DFT results

Calculations on a neutral vacant Te site in KLiTe (P4/nmm) (under +1.5% of biaxial strain in the (001) plane, 24-atom cell) with DFT (PBEsol) yield a mean outward displacement of first-shell atoms from the defect site of -0.033 Å and a maximum host-atom displacement of 0.057 Å.
Calculations on a neutral vacant K site (next to 6 Cl) in ordered KI0.25Cl0.75 (Pm-3m) (32-atom cell) with DFT (r2SCAN) yield a mean outward displacement of first-shell atoms from the defect site of 0.201 Å and a maximum host-atom displacement of 0.201 Å.
Calculations on a neutral Al antisite on the Ga site in GaAlO3 (R3c) (40-atom cell) with DFT (PBEsol) yield a mean outward displacement of first-shell atoms from the defect site of -0.053 Å and a maximum host-atom displacement of 0.068 Å.
Calculations on a neutral Rh antisite on the Cu site (3-fold site) in CuRh2N2Cl2 (R3m) (28-atom cell) with DFT (PBEsol) yield a mean outward displacement of first-shell atoms from the defect site of 0.064 Å and a maximum host-atom displacement of 0.246 Å.
Calculations on a neutral O vacancy (site 1 of 2) in AlInGa2O6 (R3) (40-atom cell) with DFT (r2SCAN) yield a mean outward displacement of first-shell atoms from the defect site of -0.084 Å and a maximum host-atom displacement of 0.477 Å.
With PBE+D3(BJ), we obtain for a neutral Se antisite on the Mo site (next to 3 S and 3 Se) in ordered MoS0.5Se1.5 (P3m1) (24-atom cell) a mean outward displacement of first-shell atoms from the defect site of 0.089 Å and a maximum host-atom displacement of 0.193 Å.
Calculations on a neutral vacant Zr site in ZrCl3 (P63/mcm) (24-atom cell) with PBE+D3(BJ) yield a mean outward displacement of first-shell atoms from the defect site of 0.049 Å and a maximum host-atom displacement of 0.419 Å.
With DFT (PBEsol), we obtain for a neutral vacant In site (next to 1 As and 3 Sb) in In3AsSb2 (P3m1) (24-atom cell) a mean outward displacement of first-shell atoms from the defect site of -0.463 Å and a maximum host-atom displacement of 0.477 Å.